crystal  system  functional  remark  result
the (30-34)[1-210] symmetric tilt grain boundary in hcp Hf  -  PBEsol + Landauer transport  the same calculation in r2SCAN missed its lab check  specific resistance 2.84 fΩ m²; mean electron reflectance 60.8 %; G/A (Landauer) 0.2142 ×10¹⁵ S/m²
N-terminated rock-salt TaN(111) / bcc Mo(110) junction  listed from the bottom up, matched at 5:6 surface cells, strained by up to 0.7%, each crystal's close-packed rows turned from the last one's by 19°  r2SCAN + Landauer transport  this method missed its lab check on sharp joins of pure metals; an idealized interface; a form of nearly equal energy has another resistance; a layer is distorted or partly rebuilt  specific resistance 2.37 fΩ m²; G/A (Landauer) 0.3232 ×10¹⁵ S/m²